Computed values

Q: What does RPBE + defect scattering theory give for a carbon interstitial in tetragonal Al₃Ti (titanium trialuminide) (space group I4/mmm) (tetragonal D0_22-ordered, space group I4/mmm (No. 139)) (remark: not checked against measurements)?
A: The direction-averaged residual resistivity per atomic percent in the dilute limit is 4.89 μΩ cm per at.%.

Task: estimate the PBEsol + defect scattering theory result for a chromium interstitial in cubic CoSi₂ (cobalt disilicide) (space group Fm3̄m) (remark: not checked against measurements; the functionals differ widely).
Answer: residual resistivity increase per at.% of defects, dilute limit 11.4 μΩ cm per at.%

Q: What does PBEsol + defect scattering theory give for rhodium on the nickel site in orthorhombic NiSi (nickel monosilicide) (space group Pnma) (remark: not checked against measurements)?
A: The direction-averaged residual resistivity per atomic percent in the dilute limit is 3.32 μΩ cm per at.%.

Task: estimate the RPBE + defect scattering theory result for off-center C on Si's site in Rh2Si (space group Pnma) (remark: not checked against measurements).
Answer: direction-averaged residual resistivity per atomic percent in the dilute limit 37.0 μΩ cm per at.%